DFT results

| Crystal | Space group | Theory | Remark | Energy of mixing from VCo2Sn and VNi2Sn in the Fm-3m structure [meV/atom] |
|---|---|---|---|---|
| V2CoNi3Sn2 | Pn-3m | PBE | doubtful: the cell and its end members may not have kept one structure | 17.64 |
| V4Co3Ni5Sn4 | P-43m | PBE | doubtful: the cell and its end members may not have kept one structure | 19.75 |